First-principles data

| Compound | Symmetry | System | Theory | Result |
|---|---|---|---|---|
| Bi2IrLiO6 | R3, rhombohedral | Si atom occupying a Bi lattice site (SiBi) (site 2 of 2), substituted fraction x = 1/6 | GGA-PBEsol | electronic DOS in a window of about ±0.4 eV centered on the Fermi energy 0.445 states/eV per atom |
| BiLa3O | R-3m, rhombohedral | - | r²SCAN+rVV10 | electronic DOS in a window of about ±0.4 eV centered on the Fermi energy 1.008 states/eV per atom |
| ordered Ag3In0.5Al0.5 | P4/mmm, tetragonal | - | HSE | electronic DOS in a window of about ±0.4 eV centered on the Fermi energy 0.268 states/eV per atom |
| inverse Heusler CoMn2Sb | - | - | GGA-PBEsol | electronic DOS in a window of about ±0.4 eV centered on the Fermi energy 0.807 states/eV per atom; spin polarization near the Fermi level 72.87 %; maximum spin magnetic moment on a single atom 2.931 Bohr magnetons |
| L12 SnPt3 | Pm-3m, cubic | Be atom occupying a Pt lattice site (BePt), 4.17% Be doping | r²SCAN | electronic DOS in a window of about ±0.4 eV centered on the Fermi energy 0.306 states/eV per atom |
| rock-salt TiC | - | - | HSE | electronic DOS in a window of about ±0.4 eV centered on the Fermi energy 0.101 states/eV per atom |
| TlV5 | Cmmm, orthorhombic | - | r²SCAN | electronic DOS in a window of about ±0.4 eV centered on the Fermi energy 0.834 states/eV per atom |
| MnFeSi2 | Fm-3m | Ni substituting for Mn, 1 in 8 | HSE | electronic DOS in a window of about ±0.4 eV centered on the Fermi energy 0.217 states/eV per atom |